First-principles data

bulk SiGe (F-43m) in which 3.12% of the silicon sites are occupied by thallium (impurity density 7.3×10²⁰ cm⁻³), ordered alloy, periodic array of neutral dopants, at the undoped r2SCAN lattice, no spin-orbit coupling by DFT (r2SCAN) (remark: the same calculation in HSE06 missed its lab check) -> computed shift in band-gap energy when the undoped host is given as many holes, balanced by a uniform negative background charge 0.016 eV, optical effective mass for the same hole doping modelled by a uniform neutralising background instead of dopants 0.318 m_0, unscreened plasmon energy of the undoped host at matched hole density in a homogeneous neutralizing background 1.78 eV
Ta-doped 2H-MoS₂ (P63/mmc) with 2% of Mo sites substituted (3.7×10²⁰ cm⁻³), bulk layered crystal, periodic array of neutral dopants, at the undoped r2SCAN+rVV10 lattice, no spin-orbit coupling by TASK on r2SCAN+rVV10 geometries (remark: the same calculation in HSE06 missed its lab check; the band edge that is followed isn't the host's outermost in this method) -> computed shift in band-gap energy when the undoped host is given as many holes, balanced by a uniform negative background charge 0.003 eV
bulk InAs (F-43m) in which 3.7% of the indium sites are occupied by cadmium (impurity density 6.6×10²⁰ cm⁻³), periodic array of neutral dopants, at the undoped r2SCAN+rVV10 lattice, no spin-orbit coupling by HSE06 on r2SCAN geometries (remark: this method missed its lab check) -> computed shift in band-gap energy when the undoped host is given as many holes, balanced by a uniform negative background charge -0.012 eV, optical band gap widening (undoped host, same hole concentration, jellium background) 0.408 eV, optical effective mass for the same hole doping modelled by a uniform neutralising background instead of dopants 0.455 m_0, unscreened plasmon energy of the undoped host at matched hole density in a homogeneous neutralizing background 1.41 eV
Si-substituted InAs (F-43m, In-site dopant fraction 6.25%, dopant concentration 1.1×10²¹ cm⁻³), periodic array of neutral dopants, at the undoped r2SCAN+rVV10 lattice, no spin-orbit coupling by TASK on r2SCAN geometries (remark: the same calculation in HSE06 missed its lab check) -> computed bandgap shift of the undoped host with the same number of added electrons and a uniform compensating background -0.037 eV
1.5×10²¹ cm⁻³ Sb-doped Si₃Ge (P-4m2 host, Ge-site dopant fraction 12.5%), ordered alloy, periodic array of neutral dopants, at the undoped r2SCAN lattice, no spin-orbit coupling by DFT (r2SCAN) (remark: the same calculation in HSE06 missed its lab check) -> computed bandgap shift of the undoped host with the same number of added electrons and a uniform compensating background -0.006 eV
InP (F-43m) with Si on 6.25% of the In sites (1.2×10²¹ cm⁻³), periodic array of neutral dopants, at the undoped r2SCAN+rVV10 lattice, no spin-orbit coupling by HSE06 on r2SCAN geometries (remark: this method missed its lab check) -> computed bandgap shift of the undoped host with the same number of added electrons and a uniform compensating background -0.054 eV
bulk GaAs (F-43m) in which 1.56% of the arsenic sites are occupied by germanium (impurity density 3.4×10²⁰ cm⁻³), periodic array of neutral dopants, at the undoped r2SCAN lattice, no spin-orbit coupling by LAK on r2SCAN geometries (remark: the same calculation in HSE06 missed its lab check) -> computed shift in band-gap energy when the undoped host is given as many holes, balanced by a uniform negative background charge 0.000 eV, optical band gap widening (undoped host, same hole concentration, jellium background) 0.281 eV, optical effective mass for the same hole doping modelled by a uniform neutralising background instead of dopants 0.411 m_0, unscreened plasmon energy of the undoped host at matched hole density in a homogeneous neutralizing background 1.07 eV
InGaZnO4 (R3m) with Zr on 11.1% of the Ga sites (1.4×10²¹ cm⁻³), crystal with Ga and Zn in separate layers, periodic array of neutral dopants, at the undoped r2SCAN lattice, no spin-orbit coupling by HSE06 on r2SCAN geometries (remark: this method missed its lab check) -> computed bandgap shift of the undoped host with the same number of added electrons and a uniform compensating background -0.130 eV, absorption-edge blueshift for the pristine host with as many added electrons and a uniform compensating background 1.257 eV, optical effective mass of the undoped host with the same number of electrons added in a jellium background 0.443 m_0, unscreened plasma energy Ep of the undoped host with an equal conduction-electron density on a uniform positive background 2.06 eV
0.781 at.% P-substituted Ge (Fd-3m, impurity density 3.4×10²⁰ cm⁻³), periodic array of neutral dopants, at the undoped r2SCAN lattice, no spin-orbit coupling, conduction band edge taken at L by HSE06 on r2SCAN geometries (remark: this method missed its lab check; the band edge that is followed isn't the host's outermost in this method) -> computed bandgap shift of the undoped host with the same number of added electrons and a uniform compensating background -0.015 eV
Ge (Fd-3m) with Ga on 0.781% of the Ge sites (3.4×10²⁰ cm⁻³), periodic array of neutral dopants, at the undoped r2SCAN lattice, no spin-orbit coupling, conduction band edge taken at L by TASK on r2SCAN geometries (remark: the same calculation in HSE06 missed its lab check; the band edge that is followed isn't the host's outermost in this method) -> computed shift in band-gap energy when the undoped host is given as many holes, balanced by a uniform negative background charge 0.004 eV
2H-MoS₂ (P63/mmc) doped on the Mo site to Nb/(Nb + Mo) = 12.5% (2.3×10²¹ cm⁻³), bulk layered crystal, periodic array of neutral dopants, at the undoped r2SCAN+rVV10 lattice, no spin-orbit coupling by TASK on r2SCAN+rVV10 geometries (remark: the same calculation in HSE06 missed its lab check; the band edge that is followed isn't the host's outermost in this method) -> computed shift in band-gap energy when the undoped host is given as many holes, balanced by a uniform negative background charge 0.017 eV
hexagonal GaN (P63mc) in which Ge substitutes for 2.08% of the Ga (dopant concentration 9.2×10²⁰ cm⁻³), periodic array of neutral dopants, at the undoped r2SCAN lattice, no spin-orbit coupling by DFT (r2SCAN) (remark: the same calculation in HSE06 missed its lab check) -> computed bandgap shift of the undoped host with the same number of added electrons and a uniform compensating background -0.017 eV, absorption-edge blueshift for the pristine host with as many added electrons and a uniform compensating background 1.316 eV, optical effective mass of the undoped host with the same number of electrons added in a jellium background 0.419 m_0, unscreened plasma energy Ep of the undoped host with an equal conduction-electron density on a uniform positive background 1.73 eV
Fd-3m silicon host with thallium impurities at 3.12% occupancy of the Si site (1.5×10²¹ cm⁻³), periodic array of neutral dopants, at the undoped r2SCAN lattice, no spin-orbit coupling by HSE06 on r2SCAN geometries (remark: this method missed its lab check) -> computed shift in band-gap energy when the undoped host is given as many holes, balanced by a uniform negative background charge 0.004 eV, optical effective mass for the same hole doping modelled by a uniform neutralising background instead of dopants 0.393 m_0, unscreened plasmon energy of the undoped host at matched hole density in a homogeneous neutralizing background 2.33 eV
Hf-doped β-Ga₂O₃ (C2/m, 4.17% of Ga sites substituted, 1.6×10²¹ cm⁻³), periodic array of neutral dopants, site beside 6 O, at the undoped r2SCAN lattice, site symmetry m, no spin-orbit coupling by TASK on r2SCAN geometries (remark: the same calculation in HSE06 missed its lab check) -> computed bandgap shift of the undoped host with the same number of added electrons and a uniform compensating background -0.056 eV, absorption-edge blueshift for the pristine host with as many added electrons and a uniform compensating background 1.247 eV, optical effective mass of the undoped host with the same number of electrons added in a jellium background 0.490 m_0, unscreened plasma energy Ep of the undoped host with an equal conduction-electron density on a uniform positive background 2.11 eV
1.56 at.% Tl-substituted Si (Fd-3m, impurity density 7.7×10²⁰ cm⁻³), periodic array of neutral dopants, at the undoped r2SCAN lattice, no spin-orbit coupling by HSE06 on r2SCAN geometries (remark: this method missed its lab check) -> computed shift in band-gap energy when the undoped host is given as many holes, balanced by a uniform negative background charge -0.007 eV, optical effective mass for the same hole doping modelled by a uniform neutralising background instead of dopants 0.367 m_0, unscreened plasmon energy of the undoped host at matched hole density in a homogeneous neutralizing background 1.70 eV
Ge-doped In₂O₃ (Ia-3, 9.5×10²⁰ cm⁻³, 3.12% of In sites substituted), periodic array of neutral dopants, site beside 6 O, at the undoped r2SCAN lattice, site symmetry -3, no spin-orbit coupling by DFT (r2SCAN) (remark: the same calculation in HSE06 missed its lab check; another form is close in energy, and other methods may prefer it) -> computed bandgap shift of the undoped host with the same number of added electrons and a uniform compensating background -0.020 eV, absorption-edge blueshift for the pristine host with as many added electrons and a uniform compensating background 1.206 eV, optical effective mass of the undoped host with the same number of electrons added in a jellium background 0.388 m_0, unscreened plasma energy Ep of the undoped host with an equal conduction-electron density on a uniform positive background 1.84 eV
InGaZnO4 (R3m) with Hf on 25% of the Zn sites (3.1×10²¹ cm⁻³), crystal with Ga and Zn in separate layers, periodic array of neutral dopants, at the undoped r2SCAN lattice, no spin-orbit coupling by HSE06 on r2SCAN geometries (remark: this method missed its lab check) -> computed bandgap shift of the undoped host with the same number of added electrons and a uniform compensating background -0.433 eV, absorption-edge blueshift for the pristine host with as many added electrons and a uniform compensating background 2.531 eV, optical effective mass of the undoped host with the same number of electrons added in a jellium background 0.707 m_0, unscreened plasma energy Ep of the undoped host with an equal conduction-electron density on a uniform positive background 3.46 eV
0.781 at.% Tl-substituted Ge (Fd-3m, impurity density 3.4×10²⁰ cm⁻³), periodic array of neutral dopants, at the undoped r2SCAN lattice, no spin-orbit coupling, conduction band edge taken at L by LAK on r2SCAN geometries (remark: the same calculation in HSE06 missed its lab check) -> computed shift in band-gap energy when the undoped host is given as many holes, balanced by a uniform negative background charge 0.002 eV, optical band gap widening (undoped host, same hole concentration, jellium background) 0.408 eV, optical effective mass for the same hole doping modelled by a uniform neutralising background instead of dopants 0.279 m_0, unscreened plasmon energy of the undoped host at matched hole density in a homogeneous neutralizing background 1.30 eV
aluminum-doped Si₃Ge (P-4m2) containing 7.5×10²⁰ cm⁻³ of substitutional Al_Si (2.08% of that sublattice), ordered alloy, periodic array of neutral dopants, site beside 2 Si and 2 Ge, at the undoped r2SCAN lattice, site symmetry mm2, no spin-orbit coupling by LAK on r2SCAN geometries (remark: the same calculation in HSE06 missed its lab check; another form is close in energy, and other methods may prefer it) -> computed shift in band-gap energy when the undoped host is given as many holes, balanced by a uniform negative background charge 0.015 eV, optical effective mass for the same hole doping modelled by a uniform neutralising background instead of dopants 0.360 m_0, unscreened plasmon energy of the undoped host at matched hole density in a homogeneous neutralizing background 1.70 eV
bulk InP (F-43m) in which 3.12% of the phosphorus sites are occupied by carbon (impurity density 6.1×10²⁰ cm⁻³), periodic array of neutral dopants, at the undoped r2SCAN+rVV10 lattice, no spin-orbit coupling by DFT (r2SCAN) (remark: the same calculation in HSE06 missed its lab check) -> computed shift in band-gap energy when the undoped host is given as many holes, balanced by a uniform negative background charge 0.012 eV, optical band gap widening (undoped host, same hole concentration, jellium background) 0.336 eV, optical effective mass for the same hole doping modelled by a uniform neutralising background instead of dopants 0.515 m_0, unscreened plasmon energy of the undoped host at matched hole density in a homogeneous neutralizing background 1.28 eV
Te-substituted 3C-SiC (F-43m, 1.56% of the Si sublattice, dopant concentration 7.6×10²⁰ cm⁻³), periodic array of neutral dopants, at the undoped r2SCAN lattice, no spin-orbit coupling by TASK on r2SCAN geometries (remark: the same calculation in HSE06 missed its lab check) -> computed bandgap shift of the undoped host with the same number of added electrons and a uniform compensating background -0.045 eV, optical effective mass of the undoped host with the same number of electrons added in a jellium background 0.346 m_0, unscreened plasma energy Ep of the undoped host with an equal conduction-electron density on a uniform positive background 2.45 eV
P63mc ZnO containing 2.6×10²¹ cm⁻³ of Sc_Zn substitutional defects (6.25% of Zn sites), periodic array of neutral dopants, at the undoped r2SCAN lattice, no spin-orbit coupling by TASK on r2SCAN geometries (remark: the same calculation in HSE06 missed its lab check) -> computed bandgap shift of the undoped host with the same number of added electrons and a uniform compensating background -0.145 eV, absorption-edge blueshift for the pristine host with as many added electrons and a uniform compensating background 1.833 eV, optical effective mass of the undoped host with the same number of electrons added in a jellium background 0.556 m_0, unscreened plasma energy Ep of the undoped host with an equal conduction-electron density on a uniform positive background 2.56 eV
Hf-doped InGaZnO₄ (R3m, 6.25% of Ga sites, 7.7×10²⁰ cm⁻³), crystal with Ga and Zn in separate layers, periodic array of neutral dopants, at the undoped r2SCAN lattice, no spin-orbit coupling by TASK on r2SCAN geometries (remark: the same calculation in HSE06 missed its lab check) -> computed bandgap shift of the undoped host with the same number of added electrons and a uniform compensating background -0.023 eV, absorption-edge blueshift for the pristine host with as many added electrons and a uniform compensating background 0.906 eV, optical effective mass of the undoped host with the same number of electrons added in a jellium background 0.399 m_0, unscreened plasma energy Ep of the undoped host with an equal conduction-electron density on a uniform positive background 1.63 eV
bulk SiGe (F-43m) in which 3.7% of the silicon sites are occupied by indium (impurity density 8.7×10²⁰ cm⁻³), ordered alloy, periodic array of neutral dopants, at the undoped r2SCAN lattice, no spin-orbit coupling by TASK on r2SCAN geometries (remark: the same calculation in HSE06 missed its lab check) -> computed shift in band-gap energy when the undoped host is given as many holes, balanced by a uniform negative background charge 0.021 eV, optical effective mass for the same hole doping modelled by a uniform neutralising background instead of dopants 0.302 m_0, unscreened plasmon energy of the undoped host at matched hole density in a homogeneous neutralizing background 1.99 eV
Zr-doped InGaZnO₄ (R3m, 6.25% of Zn sites, 7.7×10²⁰ cm⁻³), crystal with Ga and Zn in separate layers, periodic array of neutral dopants, at the undoped r2SCAN lattice, no spin-orbit coupling by LAK on r2SCAN geometries (remark: the same calculation in HSE06 missed its lab check) -> computed bandgap shift of the undoped host with the same number of added electrons and a uniform compensating background 0.020 eV, absorption-edge blueshift for the pristine host with as many added electrons and a uniform compensating background 1.433 eV, optical effective mass of the undoped host with the same number of electrons added in a jellium background 0.496 m_0, unscreened plasma energy Ep of the undoped host with an equal conduction-electron density on a uniform positive background 2.06 eV
InGaZnO4 (R3m) with Ti on 6.25% of the In sites (7.7×10²⁰ cm⁻³), crystal with Ga and Zn in separate layers, periodic array of neutral dopants, at the undoped r2SCAN lattice, no spin-orbit coupling by DFT (r2SCAN) (remark: the same calculation in HSE06 missed its lab check) -> computed bandgap shift of the undoped host with the same number of added electrons and a uniform compensating background -0.001 eV, absorption-edge blueshift for the pristine host with as many added electrons and a uniform compensating background 1.007 eV, optical effective mass of the undoped host with the same number of electrons added in a jellium background 0.390 m_0, unscreened plasma energy Ep of the undoped host with an equal conduction-electron density on a uniform positive background 1.65 eV
3C-SiC:Al (F-43m, [Al] = 3.0×10²¹ cm⁻³, 6.25% of Si sites), periodic array of neutral dopants, at the undoped r2SCAN lattice, no spin-orbit coupling by TASK on r2SCAN geometries (remark: the same calculation in HSE06 missed its lab check) -> computed shift in band-gap energy when the undoped host is given as many holes, balanced by a uniform negative background charge 0.082 eV, optical effective mass for the same hole doping modelled by a uniform neutralising background instead of dopants 0.704 m_0, unscreened plasmon energy of the undoped host at matched hole density in a homogeneous neutralizing background 2.43 eV
hydrogen-doped SnO₂ (P42/mnm) with [H_O] = 5.7×10²⁰ cm⁻³ (1.04% of that sublattice), periodic array of neutral dopants, at the undoped r2SCAN lattice, no spin-orbit coupling by TASK on r2SCAN geometries (remark: the same calculation in HSE06 missed its lab check) -> computed bandgap shift of the undoped host with the same number of added electrons and a uniform compensating background -0.010 eV, absorption-edge blueshift for the pristine host with as many added electrons and a uniform compensating background 0.949 eV, optical effective mass of the undoped host with the same number of electrons added in a jellium background 0.357 m_0, unscreened plasma energy Ep of the undoped host with an equal conduction-electron density on a uniform positive background 1.49 eV
Fd-3m germanium host with boron impurities at 3.12% occupancy of the Ge site (1.4×10²¹ cm⁻³), periodic array of neutral dopants, at the undoped r2SCAN lattice, no spin-orbit coupling, conduction band edge taken at L by HSE06 on r2SCAN geometries (remark: this method missed its lab check; the band edge that is followed isn't the host's outermost in this method) -> computed shift in band-gap energy when the undoped host is given as many holes, balanced by a uniform negative background charge -0.017 eV
3C-SiC:Bi (F-43m, [Bi] = 3.0×10²¹ cm⁻³, 6.25% of C sites), periodic array of neutral dopants, at the undoped r2SCAN lattice, no spin-orbit coupling by DFT (r2SCAN) (remark: the same calculation in HSE06 missed its lab check) -> computed bandgap shift of the undoped host with the same number of added electrons and a uniform compensating background -0.027 eV, optical effective mass of the undoped host with the same number of electrons added in a jellium background 0.411 m_0, unscreened plasma energy Ep of the undoped host with an equal conduction-electron density on a uniform positive background 3.18 eV
bulk InP (F-43m) in which 3.7% of the phosphorus sites are occupied by sulfur (impurity density 7.3×10²⁰ cm⁻³), periodic array of neutral dopants, at the undoped r2SCAN+rVV10 lattice, no spin-orbit coupling by LAK on r2SCAN geometries (remark: the same calculation in HSE06 missed its lab check) -> computed bandgap shift of the undoped host with the same number of added electrons and a uniform compensating background -0.006 eV
Bi-substituted 3C-SiC (F-43m, 1.56% of the C sublattice, dopant concentration 7.6×10²⁰ cm⁻³), periodic array of neutral dopants, at the undoped r2SCAN lattice, no spin-orbit coupling by LAK on r2SCAN geometries (remark: the same calculation in HSE06 missed its lab check) -> computed bandgap shift of the undoped host with the same number of added electrons and a uniform compensating background -0.025 eV, optical effective mass of the undoped host with the same number of electrons added in a jellium background 0.350 m_0, unscreened plasma energy Ep of the undoped host with an equal conduction-electron density on a uniform positive background 1.72 eV